Calculated properties

NaLiCdBr4 in Imma by r²SCAN+rVV10 -> avg. Bader charge (Na) 0.86 e, avg. Bader charge (Li) 0.90 e, avg. Bader charge (Cd) 1.10 e, avg. Bader charge (Br) -0.72 e
francium barium vanadium selenide FrBaVSe$_{4}$ in #11 by r²SCAN+rVV10 -> avg. Bader charge (Fr) 0.83 e, avg. Bader charge (Ba) 1.46 e, avg. Bader charge (V) 1.42 e, avg. Bader charge (Se) -0.93 e
C$_{10}$H$_{14}$N$_{2}$O$_{2}$S in #2 by r²SCAN+rVV10 -> avg. Bader charge (C) 0.03 e, avg. Bader charge (H) 0.09 e, avg. Bader charge (O) -1.39 e, avg. Bader charge (N) -0.91 e, avg. Bader charge (S) 3.12 e
Y$_{3}$SiSe$_{2}$ in #71 by r²SCAN -> avg. Bader charge (Y) 1.74 e, avg. Bader charge (Si) -2.18 e, avg. Bader charge (Se) -1.53 e